DFT results

InGaZnO4 (amorphous, quench rate = 270 K/ps), O atom (bonded to 1 In, 1 Ga and 1 Zn; 3.51 Å from the defect) at interstitial H (charge +1; as a hydroxyl; nearest metals In at 2.6 Å, In at 2.7 Å, In at 2.8 Å, Ga at 2.8 Å and Zn at 2.9 Å) by r2SCAN (remark: not checked against measurements; a learned potential made the glass; includes a lasting rearrangement of the glass; without the cell's charged background, about 0.2 eV higher per unit of positive charge; with the core hole its sign may differ) → ΔEB(O 1s, initial state) with respect to the pristine-film O average -0.39 eV, O 1s binding energy shift without final-state effects, relative to the same atom in the absence of the defect 0.28 eV